formula  symmetry  case  theory  remark  surface energy [J/m^2]
RbMgAgTe2  I-4m2  (100) face, 11.2 Å film  SOGGA  -  0.48
Ag4In  R-3m  (10-11) face, 7.7 Å film  r²SCAN  -  0.69
Sc2CrC2  C2/m  (001) face, 5.5 Å film  HSE03  doubtful: it includes the strain energy of another functional's geometry  1.93
Mg3Gd2Ni2  Cmmm  (110) face, 7.6 Å film  GGA-PBEsol  -  1.15
Ca6Pd5Ag  Cmmm  (010) face, 22.3 Å film  DFT-LDA  doubtful: it includes the strain energy of another functional's geometry  1.02
Ba2TlPCl2  P-6m2  (11-20) face, 6.7 Å film  r²SCAN  -  0.44
Rb2MgZn2Se4  C2/m  (010) face, 8.0 Å film  GGA-PBEsol  -  0.48
MgCN2  I-42d  (110) face, 6.3 Å film  r²SCAN  -  0.38
RhPt2Al3  P4/mmm  (110) surface, 8.2 Å film  GGA-PBEsol  -  1.58
TiNb2C  P63/mmc  (10-10) face, 13.3 Å film  SevenNet-0 (machine-learned potential)  -  2.56
Y5Ag  P4/mmm  (110) face, 10.0 Å film  WC  doubtful: it includes the strain energy of another functional's geometry  0.98
PdNi3  P4/mmm  (110) face, 7.3 Å film  GGA-PBEsol  -  2.23
HfTe4  P4/mcc  (110) face, 13.8 Å film  GGA-PBEsol  -  0.25
TiMo  Pmmn  (001) face, 8.9 Å film  PET-OMat-S (machine-learned potential)  -  1.78
CaMg4Pd2  P42/mnm  (001) face, 4.4 Å film  SCAN+rVV10  doubtful: it includes the strain energy of another functional's geometry  1.04
YNi4ZnSn2  R-3m  (11-20) surface, 8.4 Å film  SevenNet-0 (machine-learned potential)  -  1.04